First-principles data

r2SCAN run on Au13Ge2 (gold germanide) [P-1] finished: plasma frequency = 4.66 eV, rms Fermi velocity = 7.86 ×10⁵ m/s, resistivity times mean free path = 19.0 ×10⁻¹⁶ Ω m², lowest plasma frequency = 4.15 eV, highest plasma frequency = 5.21 eV, resistivity times mean free path along best axis = 15.6 ×10⁻¹⁶ Ω m²
r2SCAN run on La2Pt3GaSn4 intermetallic [P-4m2] finished: plasma frequency = 4.11 eV, rms Fermi velocity = 6.19 ×10⁵ m/s, resistivity times mean free path = 19.3 ×10⁻¹⁶ Ω m², lowest plasma frequency = 2.42 eV, highest plasma frequency = 4.73 eV, resistivity times mean free path along best axis = 15.0 ×10⁻¹⁶ Ω m²